First-principles data

| crystal | system | functional | Si–Br bond length of the newly formed bond in the product [Å] |
|---|---|---|---|
| H-terminated Si(100)-(2×1), one H per surface dimer atom | reaction Si-H* + MoO2Br2 → Si-Br* + MoHO2Br, A = 1.18 nm² per cell | r²SCAN+rVV10 | 2.25 |